- O<sub>2</sub>Ti-II: GGA-PBEsol lowest zone-center optical phonon frequency (negative if imaginary) 145.1 cm⁻¹, direction-averaged lattice contribution to the thermal conductivity at 300 K 7.059 W/mK, κ<sub>l</sub>,avg (300 K, no isotope scattering) 7.085 W/mK; vs experiment: O2Ti (phase not stated): thermal conductivity = 8.8 W/(m K)
- As<sub>3</sub>GaIn<sub>3</sub>Sb (space group R3m): PET-OMat-S (machine-learned potential) lowest zone-center optical phonon frequency (negative if imaginary) 33.62 cm⁻¹
- InZr<sub>2</sub> (space group P6<sub>3</sub>/mmc): HSE lowest zone-center optical phonon frequency (negative if imaginary) 73.34 cm⁻¹
- Cd<sub>5</sub>S<sub>3</sub>SeTe (space group Imm2): PET-OMAD-S (machine-learned potential) lowest zone-center optical phonon frequency (negative if imaginary) 28.14 cm⁻¹, direction-averaged lattice contribution to the thermal conductivity at 300 K 4.287 W/mK, κ<sub>l</sub>,avg (300 K, no isotope scattering) 4.353 W/mK
- R-Nb<sub>2</sub>O<sub>5</sub> (space group C2/m): r²SCAN lowest zone-center optical phonon frequency (negative if imaginary) 125.3 cm⁻¹, average high-frequency dielectric constant 4.715, isotropically averaged refractive index n(λ → ∞) 2.171; vs experiment: Nb2O5 (B, C2/c): refractive index = 2.64 (at 632.8 nm)
- NaPTe<sub>2</sub>Zr<sub>2</sub> (space group R-3m): GGA-PBEsol lowest zone-center optical phonon frequency (negative if imaginary) 79.71 cm⁻¹
- BiSe<sub>2</sub>Ti (space group P-6m2): HSE lowest zone-center optical phonon frequency (negative if imaginary) 38.34 cm⁻¹
- BaO<sub>6</sub>P<sub>2</sub> (space group P-31m): GGA-PBEsol lowest zone-center optical phonon frequency (negative if imaginary) 101.2 cm⁻¹, average high-frequency dielectric constant 3.301, isotropically averaged refractive index n(λ → ∞) 1.817, birefringence Δn (n<sub>e</sub> − n<sub>o</sub>) -0.003; vs experiment: BaO6P2 (amorphous): refractive index = 1.5899 (at 546.1 nm)
- monoclinic HfO<sub>2</sub> (space group P2<sub>1</sub>/c), uniaxially strained by -2.4% along [100]: r²SCAN lowest zone-center optical phonon frequency (negative if imaginary) 132.7 cm⁻¹, direction-averaged lattice contribution to the thermal conductivity at 300 K 13.69 W/mK, κ<sub>l</sub>,avg (300 K, no isotope scattering) 13.74 W/mK; vs experiment: unstrained HfO2 (monoclinic, P21/c): thermal conductivity = 1.14 W/(m K)
- Bi2O2Se (space group I4/mmm), +3% shear strain between [001] and [110]: PET-MAD-S 1.6 (machine-learned potential) lowest zone-center optical phonon frequency (negative if imaginary) 41.69 cm⁻¹
- HfTiPd (space group P4/nmm), on the lattice of HfTiCu: HSE lowest zone-center optical phonon frequency (negative if imaginary) 74.35 cm⁻¹
- HfZn<sub>3</sub> (space group Pm-3m): MACE-MPA-0 (machine-learned potential) lowest zone-center optical phonon frequency (negative if imaginary) 105.3 cm⁻¹
- TiAgCu (space group I4mm), on the lattice of ZrAgCu: GGA-PBEsol lowest zone-center optical phonon frequency (negative if imaginary) 129.7 cm⁻¹
- HfTaCoNi (space group Amm2): HSE12s lowest zone-center optical phonon frequency (negative if imaginary) 105.8 cm⁻¹
- MnGa2S4 (space group I-4), +3% biaxial strain in the (001) plane: SevenNet-0 (machine-learned potential) lowest zone-center optical phonon frequency (negative if imaginary) 93.08 cm⁻¹
- TiAl2 (space group Cmmm): PET-OMat-S (machine-learned potential) lowest zone-center optical phonon frequency (negative if imaginary) 212.4 cm⁻¹
- PtRh<sub>2</sub>W<sub>3</sub> (space group P3m1): GGA-PBEsol lowest zone-center optical phonon frequency (negative if imaginary) 25.69 cm⁻¹
- AgCu<sub>5</sub> (space group P4/mmm), uniaxially strained by -0.75% along [110]: PET-OMAD-S (machine-learned potential) lowest zone-center optical phonon frequency (negative if imaginary) 79.13 cm⁻¹
- Ti3Si (space group Pm-3n): r²SCAN lowest zone-center optical phonon frequency (negative if imaginary) 167.4 cm⁻¹
- Ba<sub>2</sub>NP<sub>2</sub>Sc<sub>2</sub> (space group I4/mmm): r²SCAN (remark: doubtful: it relaxed to a cell whose proportions differ from the given one's by over 8%) lowest zone-center optical phonon frequency (negative if imaginary) 63.83 cm⁻¹
- quaternary Heusler CoMnNiSn, biaxially strained by -0.5% in the (001) plane: HSE lowest zone-center optical phonon frequency (negative if imaginary) 187.0 cm⁻¹
- Cu<sub>2</sub>V<sub>3</sub> (space group I4/mmm), at 6 GPa: GGA-PBEsol lowest zone-center optical phonon frequency (negative if imaginary) 158.2 cm⁻¹
- MoN<sub>4</sub>NbZr<sub>2</sub> (space group Pmm2): GGA-PBEsol lowest zone-center optical phonon frequency (negative if imaginary) 128.9 cm⁻¹, λ 0.541, mean free path of electrons at 300 K 3.712 nm
- AgCuScSi (space group F-43m): PET-MAD-S 1.6 (machine-learned potential) lowest zone-center optical phonon frequency (negative if imaginary) 121.1 cm⁻¹
- CdF<sub>6</sub>Tl<sub>2</sub>Zn (space group Fm-3m): PBEsol+U lowest zone-center optical phonon frequency (negative if imaginary) -38.58 cm⁻¹
- La<sub>2</sub>Rh (space group R-3m), ε<sub>biax</sub> = -2.4% in the (0001) plane, all other strains zero: HSE lowest zone-center optical phonon frequency (negative if imaginary) 67.48 cm⁻¹
- CdMgS<sub>2</sub>Se<sub>2</sub>Zn<sub>2</sub> (space group C2), ε<sub>biax</sub> = -2.25% in the (001) plane, all other strains zero: MACE-MPA-0 (machine-learned potential) lowest zone-center optical phonon frequency (negative if imaginary) 59.13 cm⁻¹
- C<sub>6</sub>Si<sub>2</sub>VW<sub>3</sub> (space group P3m1): PET-MAD-S 1.6 (machine-learned potential) lowest zone-center optical phonon frequency (negative if imaginary) 40.73 cm⁻¹
- Sc<sub>3</sub>SeTe<sub>2</sub> (space group P-3m1), uniaxial ε_[0001] = -4.5%, ε<sub>⊥</sub> = 0: MACE-MPA-0 (machine-learned potential) lowest zone-center optical phonon frequency (negative if imaginary) 92.42 cm⁻¹
- AgLiNaSb (space group P6<sub>3</sub>mc), biaxially strained by -0.5% in the (0001) plane: r²SCAN lowest zone-center optical phonon frequency (negative if imaginary) 39.18 cm⁻¹
- Fe<sub>2</sub>I<sub>6</sub>Pb (space group C2/m): rVV10 lowest zone-center optical phonon frequency (negative if imaginary) 26.78 cm⁻¹
- ringwoodite (Mg<sub>2</sub>O<sub>4</sub>Si), ε<sub>biax</sub> = +3% in the (110) plane, all other strains zero: r²SCAN lowest zone-center optical phonon frequency (negative if imaginary) 175.9 cm⁻¹, average high-frequency dielectric constant 2.932, isotropically averaged refractive index n(λ → ∞) 1.712; vs experiment: unstrained Mg2O4Si (olivine): refractive index = 1.651 (at 589 nm, mean index)